Calculated properties

When Si(100)-p(2×2) + 10.2 H/nm², adsorbed on the bare buckled-dimer surface (1.18 nm^2 surface supercell) is calculated with r2SCAN+rVV10 (remark: a rebuilt layer, which a real surface needn't reach), the average Bader charge on added H atoms coordinated to 1 Si is -0.67 e and the mean H-Si bond length for added H bonded to 1 Si is 1.491 Å.
We ran r2SCAN+rVV10 on HF-treated bixbyite In2O3(111) (bare before treatment, 5.1 HF/nm² adsorbed) (1.78 nm^2 surface supercell) (remark: a rebuilt layer, which a real surface needn't reach) and found that its average Bader charge on added H atoms coordinated to 1 O is 0.62 e and its mean H-O bond length for added H bonded to 1 O is 0.972 Å.
When hydroxylated monoclinic HfO2(-111), with 2.3 terminal OH and 2.3 bridging OH per nm², after adsorbing 6.1 HF per nm² (1.31 nm² cell) is calculated with r2SCAN+rVV10 (remark: a rebuilt layer, which a real surface needn't reach), the average Bader charge on added H atoms coordinated to 1 O is 0.65 e and the mean H-O bond length for added H bonded to 1 O is 0.985 Å.